First-principles data

second transition state in the aqueous cleavage of the Si-N bond of Si(NH2)3-N(SiH3)2 (a cluster model of silicon nitride) by water (helped by F⁻), 3 further explicit waters, etchant at 1 mol/L, associative path; at this point: Si-N breaks and 2 H transfers / ωB97M-V/SMD//B3LYP-D4 / Si-N Wiberg bond order (bond to the leaving group) 0.39 / intrinsic atomic orbital charge on the central Si 1.72 e / intrinsic atomic orbital charge on the leaving N -1.16 e
fourth transition state in the aqueous cleavage of the Si-N bond of SiF3-NHSiH3 (a cluster model of silicon nitride) by NH2OH (by its O), 3 further explicit waters, etchant at 1 mol/L, associative path; at this point: H transfer / ωB97M-V/SMD//B3LYP-D4 / Si-N Wiberg bond order (bond to the leaving group) 0.55 / intrinsic atomic orbital charge on the central Si 1.91 e / intrinsic atomic orbital charge on the leaving N -1.09 e
fourth intermediate in the aqueous cleavage of the Si-N bond of Si(NHSiH3)3-NH2 (a cluster model of silicon nitride) by water (helped by H3PO4), 3 further explicit waters, etchant at 1 mol/L, associative path; at this point: adduct / ωB97M-V/SMD//B3LYP-D4 / Si-N Wiberg bond order (bond to the leaving group) 0.43 / intrinsic atomic orbital charge on the central Si 1.69 e / intrinsic atomic orbital charge on the leaving N -0.74 e
fourth transition state in the aqueous cleavage of the Si-N bond of Si(NH2)3-NHSiH3 (a cluster model of silicon nitride) by H3PO4 with H3O⁺, 3 further explicit waters, etchant at 1 mol/L, its parts already together, associative path; at this point: 2 H transfers / ωB97M-V/SMD//B3LYP-D4 / Si-N Wiberg bond order (bond to the leaving group) 0.68 / intrinsic atomic orbital charge on the central Si 1.72 e / intrinsic atomic orbital charge on the leaving N -1.19 e
first transition state for cleavage of the Si-N bond in the silicon nitride cluster model SiF3-NHSiH3 by aqueous HF2⁻, 3 further explicit waters, etchant at 1 mol/L, associative path; at this point: Si-F forms / ωB97M-V/SMD//B3LYP-D4 (remark: the vibrations don't confirm a saddle) / Si-N Wiberg bond order (bond to the leaving group) 0.86 / intrinsic atomic orbital charge on the central Si 2.07 e / intrinsic atomic orbital charge on the leaving N -1.22 e
first transition state in the aqueous cleavage of the Si-N bond of Si(NH2)2(OH)-NHSiH3 (a cluster model of silicon nitride) by water (helped by H2PO4⁻), 3 further explicit waters, etchant at 1 mol/L, associative path; at this point: Si-O forms / ωB97M-V/SMD//B3LYP-D4 / Si-N Wiberg bond order (bond to the leaving group) 0.81 / intrinsic atomic orbital charge on the central Si 1.82 e / intrinsic atomic orbital charge on the leaving N -1.20 e
sixth transition state in the aqueous cleavage of the Si-N bond of Si(OSiH3)2(NH2)-NHSiH3 (a cluster model of silicon oxynitride) by water (helped by H3PO4), 3 further explicit waters, etchant at 1 mol/L, associative path; at this point: Si-N breaks / ωB97M-V/SMD//B3LYP-D4 / Si-N Wiberg bond order (bond to the leaving group) 0.19 / intrinsic atomic orbital charge on the central Si 1.90 e / intrinsic atomic orbital charge on the leaving N -0.98 e
second intermediate species in Si–N bond rupture through attack of H2PO4⁻ on Si(NH2)3-N(SiH3)2 (a molecular model of silicon nitride) in aqueous medium, 3 further explicit waters, etchant at 1 mol/L, associative path; at this point: adduct / ωB97M-V/SMD//B3LYP-D4 / Si-N Wiberg bond order (bond to the leaving group) 0.38 / intrinsic atomic orbital charge on the central Si 1.72 e / intrinsic atomic orbital charge on the leaving N -1.11 e / Si-O Wiberg bond order (new bond) 0.66